Simulation summary

| formula | space group | functional | largest atomic moment [μB] | magnetisation [T] | size of the spin polarisation at Fermi level [%] | lead of parallel spins over the best other order [meV per magnetic atom] |
|---|---|---|---|---|---|---|
| TiV2Pd9 | P-3m1 | r²SCAN | 1.82 | 0.00 | 0.00 | -41 |